Computed values

Q: What does HSE give for the N<sub>i</sub> defect in β-silicon nitride (most stable geometry for each charge state) (remark: not checked against measurements)?
A: The minimum eigenvalue of the elastic dipole tensor P(q = +1), electron chemical potential at the VBM (positive for a defect that expands the host) is 9.6 eV, the intermediate principal value of the force dipole tensor (elastic dipole, positive for dilation of the crystal) in the +1 charge state, E<sub>F</sub> at the valence band top is 18.1 eV and the largest principal value of the elastic dipole tensor in charge state +1 with the Fermi level at the VBM (positive for lattice expansion) is 28.4 eV.

Task: estimate the r2SCAN+rVV10 result for MgCp2 adsorbed on Si0.5Ge0.5(100)-(2×1), with one H on each dimer atom (molecular adsorption, coverage 0.82 nm⁻²) (remark: not checked against measurements; one random arrangement of the alloy).
Answer: adsorption energy (negative if bound) -0.50 eV

Task: estimate the HSE result for a nearest-neighbor B<sub>Al</sub>–N<sub>i</sub> pair in AlN (aluminum nitride) (most stable geometry for each charge state) (remark: not checked against measurements).
Answer: ΔE<sub>f</sub> (q = 0) at a hydrostatic volume change ΔV/V<sub>0</sub> = -1.5% 1 meV, ΔE<sub>f</sub> (q = 0) at a hydrostatic volume change ΔV/V<sub>0</sub> = +1.5% -1 meV, ΔE<sub>form</sub> (-2% biaxial strain, (001) plane, q = 0) 96 meV, ΔE<sub>form</sub> (+2% biaxial strain, (001) plane, q = 0) -140 meV, formation enthalpy change of the defect in charge state 0 with uniaxial loading along [100] to -1% strain, preferred orientation -79 meV and formation enthalpy change of the defect in charge state 0 with uniaxial loading along [100] to +1% strain, preferred orientation -73 meV

Task: estimate the r²SCAN result for tetragonal (P42/nmc) ZrO2 with La on 12.5% of the cation sites and F on 6.25% of the anion sites (stress-free, one quasi-random Zr28La4O60F4 cell) (remark: the same calculation in r2SCAN+rVV10 missed its lab check; the tetragonal cell is distorted, and is tetragonal only on average).
Answer: mean static dielectric constant at fixed strain 38.9, lowest principal low-frequency permittivity at constant strain, electronic plus ionic 22.4, intermediate principal component of the static permittivity tensor (clamped) 44.7 and highest principal static relative permittivity at constant strain 49.5

Task: estimate the rev-vdW-DF2//r2SCAN+rVV10 result for tetrakis(ethylmethylamido)hafnium adsorbed on a full inhibitor layer of 3-hexyne (bound by hexyne → C6H9* + ½ H2; 3.2 per nm²), less one molecule per cell, on Ru(0001) (clean surface) (lateral cell area: 1.57 nm²) (remark: not checked against measurements).
Answer: E<sub>ads</sub> of the molecule (negative = bound) -0.62 eV

Q: What does HSE06 on r2SCAN geometries give for an O atom (bonded to 2 In and 1 Ga; 3.07 Å from the defect) at interstitial H (charge +1; as a hydroxyl; nearest metals In at 2.5 Å, In at 2.7 Å, In at 2.7 Å, Zn at 2.7 Å and Ga at 2.7 Å) in amorphous InGaZnO4 (cooled at 3 K/ps) (remark: such values missed their lab check; a learned potential made the glass)?
A: The ¹⁷O NMR quadrupolar coupling parameter C_Q is 5.08 MHz.

Q: What does optB88-vdW//rev-vdW-DF2 give for *Al(CH<sub>3</sub>)I → *Al(CH<sub>3</sub>) + *I on theta-CuAl<sub>2</sub>(001) (Al-terminated) (remark: the same calculation in rev-vdW-DF2 missed its lab check; the top lies below the separated reactants or products)?
A: The forward barrier E<sub>a</sub>,fwd, referenced to the adsorbed reactant is 0.31 eV.

Task: estimate the PBEsol on r2SCAN+rVV10 geometries result for a slab model of the monoclinic ZrO<sub>2</sub> (-101) surface (P21/c, free-standing, 5 cation layers) (uncovered surfaces) (remark: not checked against measurements).
Answer: surface energy γ (mean of both faces) 1.34 J/m², ΔE<sub>tot</sub> w.r.t. the bulk P21/c phase 591.2 meV per cation and absolute vacuum-level difference between the two surfaces 0.00 eV

Task: estimate the ωB97M-V/C-PCM//B3LYP-D4 result for aqueous-phase Si–C scission by HF in the Si(OH)<sub>3</sub>-CH<sub>2</sub>SiH<sub>3</sub> cluster model of SiC or SiCO (no further explicit waters, etchant at 1 mol/L, associative path) (remark: this method missed its lab check; the change with temperature is unreliable).
Answer: log10(k<sub>Eyring</sub>/s⁻¹) per bond at 80 °C with 1 mol/L etchant -11.8

Task: estimate the harmonic transition-state theory on rev-vdW-DF2 result for C<sub>2</sub>H<sub>5</sub>(ads) → CH<sub>3</sub>CH(ads) + H(ads) on Si-terminated tetragonal WSi<sub>2</sub>(112) (remark: this method missed its lab check on barriers; the surface itself rearranges; the barrier may be too low, as DFT didn't follow the whole path).
Answer: common logarithm of the rate constant of the back reaction in s⁻¹ per site, at 300 °C and unit coverages 3.3

Q: What does r2SCAN-D4//PBE0-D3(BJ) give for the gas-phase reaction PdCp(allyl) + NH3 → PdCp(NH2) + propene (remark: not checked against measurements; a ground state's spin is unsure)?
A: The heat of reaction at 298 K (ΔH, negative if exothermic) is 150.7 kJ/mol.

Task: estimate the RPBE//rev-vdW-DF2 result for the reaction BH3* → BH2* + H* on Ni(111) (remark: not checked against measurements).
Answer: surface reaction energy ΔE, each adsorbate in its own cell -0.08 eV